Calculated properties

Task: estimate the BEEF-vdW result for Ru2B3 [No. 194].
Answer: DOS within ~0.4 eV of EF 0.228 states/eV per atom

Task: estimate the PBEsol result for indium incorporated on the palladium sublattice in LaPd2Al3 [No. 191] (1/12 substitution).
Answer: DOS within ~0.4 eV of EF 0.440 states/eV per atom

Q: What does N12 give for Nb2WSe2S4 [Cm]?
A: The DOS within ~0.4 eV of EF is 0.353 states/eV per atom.

Task: estimate the r2SCAN result for pyrite-type LiO2.
Answer: DOS within ~0.4 eV of EF 1.211 states/eV per atom

Task: estimate the v2-sregTM result for MgNb2Ir3 [P4/mmm].
Answer: DOS within ~0.4 eV of EF 0.734 states/eV per atom

Task: estimate the vdW-DF2 result for TiV2Ir [No. 216].
Answer: DOS within ~0.4 eV of EF 0.842 states/eV per atom

Q: What does WC give for CaZn [No. 63]?
A: The DOS within ~0.4 eV of EF is 0.767 states/eV per atom.

Task: estimate the BLYP result for Sc3Au2Al3Zn [No. 8].
Answer: DOS within ~0.4 eV of EF 0.597 states/eV per atom